tetragonal Ge<sub>4</sub>SiO<sub>4</sub>TeSe<sub>5</sub> (P-4); hybrid DFT (HSE06); calculated smallest direct gap 2.91 eV
KFeO2 (Pna21); r2SCAN+U; magnetic moment per atom 0.00 μB per atom
monoclinic IrSiS (P2<sub>1</sub>/c), temperature: 300; hybrid DFT (HSE06); largest eigenvalue of the κ<sub>l</sub> tensor at 300 K (HSE06 + BTE) 41.64 W/(m·K); Tr(κ<sub>L</sub>)/3 of the isotope-pure crystal at 300 K from the phonon Boltzmann equation with HSE06 38.69 W/(m·K); relative weight of the four-phonon channel in the scattering of phonons that carry heat, from HSE06-based Boltzmann transport at 300 K 2.0 %; phonon mean free path at 50% cumulative lattice thermal conductivity at 300 K (BTE, HSE06) 237.5 nm; κ<sub>lat</sub> (a axis, 300 K, HSE06 BTE) 33.91 W/(m·K); lattice thermal conductivity κ<sub>b</sub> at 300 K from HSE06 BTE calculations 41.64 W/(m·K)
monoclinic SnAs<sub>2</sub> (C2/m), temperature: 300; Boltzmann equation in PET-MAD, on a structure that the potential relaxed and DFT didn't; MLIP-BTE ⟨κ<sub>lat</sub>⟩ at 300 K 13.04 W/(m·K); κ<sub>L</sub> along the highest-κ<sub>L</sub> direction (BTE, MLIP, 300 K) 25.34 W/(m·K); κ<sub>L</sub> along the lowest-κ direction at 300 K (MLIP, BTE) 3.08 W/(m·K); highest-to-lowest directional ratio of lattice thermal conductivity κ<sub>l</sub> at 300 K obtained by solving the BTE with a machine learning potential (MLP) 8.22; mean phonon thermal conductivity κ<sub>ph</sub> at 300 K for isotopically pure material (Boltzmann transport, machine-learned force field) 13.51 W/(m·K); MLIP-predicted mean relative line width of the phonon modes at 300 K from the Peierls-Boltzmann equation 0.52 %
tetragonal Ga<sub>4</sub>Tl<sub>2</sub>Te<sub>9</sub> (P4/m), temperature: 600, bands: hse06, doping: 19; Boltzmann transport at a constant relaxation time (r2SCAN's bands fitted to HSE06's, with spin-orbit coupling); S (n<sub>e</sub> = 10¹⁹ cm⁻³, T = 600 K, constant τ) -330 μV K⁻¹; electron conductivity effective mass at 600 K and a carrier concentration of 10¹⁹ cm⁻³ 0.31 m_e; N<sub>v</sub>*K* (n-type, 10¹⁹ cm⁻³, 600 K) 3.0; maximum n-type power factor at 600 K (τ = 10 fs) 21.5 μW/(cm K²); best-axis power factor S²σ at optimal electron doping at 600 K for a relaxation time of 10 fs 22.1 μW/(cm K²); ratio of the maximum n-type power factor along the best axis to the worst-axis power factor at the same carrier concentration and 600 K 1.1
tetragonal W<sub>4</sub>NbGe<sub>2</sub>Si<sub>8</sub> (I4/mmm); DFT (PBEsol); K<sub>0</sub> 215 GPa
trigonal Be<sub>4</sub>ZnTe<sub>5</sub> (P3m1); DFT (r2SCAN); E<sub>form</sub> -0.47 eV atom⁻¹
tetragonal AlGa<sub>3</sub>In<sub>4</sub> (I4/mmm); r2SCAN+rVV10; E<sub>form</sub> 0.13 eV atom⁻¹
trigonal ZnMgSeS (P3m1), temperature: 300; Boltzmann equation in PET-MAD, on a structure that the potential relaxed and DFT didn't; MLIP-BTE ⟨κ<sub>lat</sub>⟩ at 300 K 13.84 W/(m·K); κ<sub>L</sub> along the highest-κ<sub>L</sub> direction (BTE, MLIP, 300 K) 16.97 W/(m·K); κ<sub>L</sub> along the lowest-κ direction at 300 K (MLIP, BTE) 7.58 W/(m·K); highest-to-lowest directional ratio of lattice thermal conductivity κ<sub>l</sub> at 300 K obtained by solving the BTE with a machine learning potential (MLP) 2.24; mean phonon thermal conductivity κ<sub>ph</sub> at 300 K for isotopically pure material (Boltzmann transport, machine-learned force field) 14.60 W/(m·K); MLIP-predicted mean relative line width of the phonon modes at 300 K from the Peierls-Boltzmann equation 0.80 %
Bi2SiO5 (Cmc21); HSE06 with spin-orbit coupling; CBM spin splitting (HSE06) 124 meV; HSE06 k-linear spin-splitting coefficient at the CBM 0.36 eV Å; HSE06 Rashba fraction of the CBM spin texture 8 %; fraction of the CBM spin texture along a single axis (HSE06) 77 %; overall proportion of CBM spin polarization along one axis from HSE06 68 %; ΔE<sub>valley</sub> (VBM, HSE06) 0.000 meV
VO(OH) (Pc); r2SCAN+U; magnetic moment per atom 0.00 μB per atom
ZnAs (Pbca); hybrid DFT (HSE06); calculated smallest direct gap 1.37 eV; calculated density 5.91 g/cm^3; formation energy with respect to competing phases 27 meV per atom